[r²SCAN+SOC] GaBr2 (space group Pnna): energy separation of the spin-split valence bands = 0.00 meV, spin-splitting parameter α of the valence band = 0.00 eV Å, conduction-electron spin splitting = 0.00 meV, conduction-band spin-splitting constant α = 0.00 eV Å
[r²SCAN+SOC] Cs2SrPa2O7 (space group I4/mmm): energy separation of the spin-split valence bands = 0.00 meV, spin-splitting parameter α of the valence band = 0.00 eV Å, conduction-electron spin splitting = 0.00 meV, conduction-band spin-splitting constant α = 0.00 eV Å
[r²SCAN+SOC] K3Tl3PtO8 (space group R-3m): energy separation of the spin-split valence bands = 0.00 meV, spin-splitting parameter α of the valence band = 0.00 eV Å, conduction-electron spin splitting = 0.00 meV, conduction-band spin-splitting constant α = 0.00 eV Å
[r²SCAN+SOC] YAgSe2 (space group Cm): energy separation of the spin-split valence bands = 1 meV, conduction-electron spin splitting = 0.00 meV, conduction-band spin-splitting constant α = 0.05 eV Å
[r²SCAN+SOC] GePSe (space group Pnna): energy separation of the spin-split valence bands = 0.00 meV, spin-splitting parameter α of the valence band = 0.00 eV Å, conduction-electron spin splitting = 0.00 meV, conduction-band spin-splitting constant α = 0.00 eV Å
[r²SCAN+SOC] C23H32O6 (space group P1): energy separation of the spin-split valence bands = 2 meV, conduction-electron spin splitting = 0.00 meV
[r²SCAN+SOC] Na2Ge2S5 (space group Cmcm): energy separation of the spin-split valence bands = 0.00 meV, spin-splitting parameter α of the valence band = 0.00 eV Å, conduction-electron spin splitting = 0.00 meV, conduction-band spin-splitting constant α = 0.00 eV Å
[r²SCAN+SOC] C15H18N2O3 (space group P-1): energy separation of the spin-split valence bands = 0.00 meV, spin-splitting parameter α of the valence band = 0.00 eV Å, conduction-electron spin splitting = 0.00 meV, conduction-band spin-splitting constant α = 0.00 eV Å